Computed values

compound  space group  case  method  remark  result  experimental value
hematite (Fe2O3)  -  -  optB86b-vdW  doubtful: the cells may be in different spin or electronic states, so their differences needn't come from the stated change  net spin moment 1.32 μB/atom  saturation moment per atom = 0.002 μB (α (hematite), in a saturating field, along perpendicular to [111], weak ferromagnetic moment of canted antiferromagnet)
orthorhombic Ta3CN2(010) slab  Amm2, #38  9.2 Å slab  PW91  -  D(E) averaged from about 0.2 eV below to about 0.2 eV above E_F 0.493 states/eV per atom  -